Simulation summary

| formula | space group | system | method | remark | result |
|---|---|---|---|---|---|
| Te₄Zr₅ | I4/m | point defect Lu_Zr (7-fold site), 1 in 15 | DFT-r2SCAN | - | cell length a 10.89 angstrom; unit-cell parameter c 3.904 angstrom; mean dopant–neighbour distance over the 7 closest atoms 3.046 angstrom; atomic volume change ΔΩ/Ω0 1.110 % |
| NbSe₁₆Zn₁₅ | I4̄3m | - | DFT-PBEsol | - | cell length a 11.32 angstrom |
| double perovskite La₂O₆RhZn (010) | - | 5.7 Å film | DFT-PBEsol | - | surface energy σ 1.25 J m-2 |
| BiLuO₃ | R3c | - | PET-MAD-S 1.6+D3(BJ) (machine-learned potential) | - | V/N 14.7 A^3/atom |
| Al₂Cu₃Y₂ | C2/m | - | DFT (LDA) | - | formation energy from the elements -0.34 eV/atom |
| Co₃Cu₃Ni₂ | P2/m | - | DFT-HSE06 | - | magnetization M 0.91 μB per atom |
| La2PdAgGe2 | P-6m2 | (11-20) surface, 6.6 Å film | r2SCAN+D3(BJ)+SOC | - | work function φ 3.77 eV |
| IrMn₂Si | F4̄3m | - | DFT-PBEsol | - | magnetization M 0.75 μB per atom |
| Ti4NbGa3 | I4/mcm | (101) surface, 11.2 Å film | DFT-r2SCAN | - | magnetization M 0.43 μB per atom |
| AlMnPtTi (110) | F4̄3m | 8.5 Å film | DFT (LDA) | doubtful: it includes the strain energy of another functional's geometry | surface energy σ 2.73 J m-2 |
| AgAl₂Co | P3̄m1 | point defect Hg_Al, 1 in 18 | DFT-r2SCAN | - | average DOS within approximately ±0.4 eV of the Fermi level 0.362 states/eV per atom; spin polarisation in the vicinity of the Fermi level -17.97 %; total magnetic moment per cell 9.964 Bohr magnetons; highest spin moment of any atom 1.348 Bohr magnetons |
| In₂Pd₃Sb (100) | Cmcm | 12.2 Å film | DFT (LDA) | - | work function φ 4.39 eV |